DFT results

| Formula | System | Method | Remark | Result |
|---|---|---|---|---|
| reaction RhCp(CO)2* + O* → Rh(CO)2* + cyclo[CH(O)CHCHCHCH]* on Rh(111) | - | rev-vdW-DF2 | this method missed its lab check; only an estimate, as no saddle converged | E_act vs. separately adsorbed reactants 1.92 eV |
| amorphous Si₃N₄ with 4.3×10¹⁴ cm⁻² NH₂ and 4.3×10¹⁴ cm⁻² NH | reaction [C2F3O2]* + HfCl4 → Cl* + [C2F3O2]HfCl3 at a full inhibitor layer of CF3COOH (bound by CF3COOH + NH2* → C2O2F3* + NH3; 3.4 per nm²), less one molecule per cell,, supercell area of 1.16 nm² | r2SCAN+rVV10 | one patch of a glass that a learned potential made; the slab has a lower form | dTS(Hf–O), reacting atoms 2.17 Å; dTS(Cl–Si), reacting atoms 2.34 Å; dTS(Hf–Cl), reacting atoms 2.51 Å; dTS(O–Si), reacting atoms 2.37 Å |
| Ir(111) with a quarter monolayer of O adsorbed at fcc hollows in a (2×2) pattern | Si atom (in Cl3Si; bonded to 3 Cl, and to O of the surface) of reacted Si2Cl6 (split into Cl2Si (on Ir and O), Cl3OSi (with O from the slab, on Ir) and Cl (on Ir)), 0.98 nm⁻² coverage | PBEsol ΔSCF on r2SCAN+rVV10 geometries | its lab check passed, but had no case like this; other products may be lower | silicon 2p3/2 electron binding energy below the Fermi level after calibration against a single experimental peak 102.84 eV |
| gas-phase reaction Sr(OMe)2 → Sr(OMe) + OMe | - | a collision-limit estimate on r2SCAN-D4//PBE0-D3(BJ) | not checked against measurements | upper limit of log10 k∞ (k∞ in s⁻¹) at 200 °C -22.9; upper limit of log10 k∞ (k∞ in s⁻¹) at 300 °C -15.9; upper limit of log10 k∞ (k∞ in s⁻¹) at 400 °C -11.1 |
| ion-pair production in the gas phase (e + SiOI₂ → SiI₂⁺ + O⁻ + e) | - | B2GP-PLYP-D3(BJ)//ωB97X-D3(BJ) | not checked against measurements | Eth (thermochemical, 0 K) 12.73 eV |
| low-density a-InGaZnO₄ (ρ = 5.53 g/cm³) | Ga atom (bonded to 4 O; 2.08 Å from the defect) at an O vacancy (charge +2; the missing O was bonded to 1 In, 2 Ga and 1 Zn; nearest metals Ga at 2.1 Å, Ga at 2.2 Å, In at 2.5 Å, Zn at 2.8 Å and Ga at 3.7 Å) | r²SCAN | not checked against measurements; a learned potential made the glass; without the cell's charged background, about 0.2 eV higher per unit of positive charge; with the core hole its sign may differ | Ga 1s XPS binding energy shift (initial-state approximation) referenced to the mean of all Ga sites in the defect-free film 0.57 eV; initial-state chemical shift of the Ga 1s XPS binding energy from the same atom's defect-free value 0.19 eV |
| dissociative electron ionisation of an isolated IrI₃ molecule into IrI₂⁺, atomic iodine and 2 outgoing electrons | - | r2SCAN-D4//ωB97X-D3(BJ) | not checked against measurements; includes a large, rough spin-orbit shift; a ground state's spin is unsure | Eth (thermochemical, 0 K) 10.40 eV |
| AlN(0001) (3 NH₂ + 1 NH₃ on every four surface Al atoms) with the surface product of N-H* + MoOCl₄ → N-MoOCl₃* + HCl | reaction MoOCl3* + H2 → MoHCl3(OH)*, 1.00 nm² supercell, gas pressure 10 Pa | transition-state theory on rev-vdW-DF2//r2SCAN+rVV10 | not checked against measurements; the polar slab has an unscreened field; the precursor's own reaction is doubtful; the product can fall back, so it assumes a further step that takes 1 s; the reference surface relaxed to a lower form; with estimated vibrations | log10(r_net / s⁻¹) per site at 150 °C, competing reactions neglected -20.7; log10(r_net / s⁻¹) per site at 250 °C, competing reactions neglected -18.5; log10(r_net / s⁻¹) per site at 350 °C, competing reactions neglected -17.4; log10(r_net / s⁻¹) per site at 450 °C, competing reactions neglected -16.6 |
| gaseous Fe(dmap)2 | dmap: 1-dimethylamino-2-propoxo | PBE0-D3(BJ) | a ground state's spin is unsure | ΔET–Q (E_triplet − E_quintet) 34.5 kJ mol⁻¹; energy of the broken-symmetry singlet relative to the quintet 82.6 kJ/mol |
| Si(100)-(2×1) with one OH and one H on each dimer, all OH on the same side of the dimer row | etch step (*Si)2(*SiH)Si(OH) + H2O(g) + H2O(g) → (*Si)(*SiH)Si(OH)2 + *SiH + H2O(g) (H2O breaking the Si-Si back bond, with a second H2O as the proton's relay), cell area 1.18 nm² | ωB97M-V//r2SCAN+rVV10 | r2SCAN+rVV10 missed its lab check on barriers; a higher saddle may lie on the way | Ea from the adsorbed state 1.81 eV; energy of the TS referenced to the separated reactants 0.60 eV; energy barrier of the back reaction from the adsorbed products 1.64 eV |
| amorphous indium gallium zinc oxide with an atomic ratio of In:Ga:Zn = 1:3:6 | O atom (neighbours Ga at 1.85 Å (which has 4 O), Ga at 1.87 Å (4 O), Zn at 2.02 Å (5 O); 2.61 Å from the defect) at interstitial H (charge 0; as H on metal; nearest metals Zn at 1.8 Å, Ga at 2.8 Å, Zn at 2.9 Å, Zn at 3.0 Å and Zn at 3.2 Å) | r²SCAN | a learned potential made the glass; the structure isn't a minimum in HSE06; this form is never the stable one in HSE06 | isotropic component of the ¹⁷O hyperfine tensor -28.6 MHz; principal ¹⁷O hyperfine coupling constant of smallest magnitude -19.7 MHz; principal ¹⁷O hyperfine coupling constant of intermediate magnitude -19.8 MHz; oxygen-17 principal hyperfine parameter A of largest magnitude -46.4 MHz |
| heavily silicon-doped InP (F-43m, 1.2×10²¹ dopant atoms/cm³ on 6.25% of the phosphorus sites) | periodically arranged neutral impurities, cell dimensions from r2SCAN+rVV10 for the undoped crystal, no spin-orbit interaction | LAK on r2SCAN geometries | not checked against measurements | doping-induced shift of the lowest sublevel of the split valence band edge -0.581 eV; spectral weight in the lowest-energy level arising from valence band edge splitting 13 %; doping shift ΔEv of the second-lowest-energy component of the split VB edge 0.247 eV; share of the valence-band-edge spectral weight in the second-lowest split level 86 % |